DFT results

Calculations on Cr2P2O7 [C2/m] with r2SCAN meta-GGA yield a ΔE (1st peak − 1st inflection point) of 3.6 eV. With r2SCAN meta-GGA, we obtain for NaCu(SO4)F [#15] a ΔE (1st peak − 1st inflection point) of 1.9 eV. With r2SCAN meta-GGA, we obtain for N2O [Pnma] a ΔE (1st peak − 1st inflection point) of 0.4 eV. With r2SCAN meta-GGA, we obtain for CuNbO3F [#2] a ΔE (1st peak − 1st inflection point) of 0.6 eV. With r2SCAN meta-GGA, we obtain for tenorite (copper(II) oxide) a ΔE (1st peak − 1st inflection point) of 0.5 eV.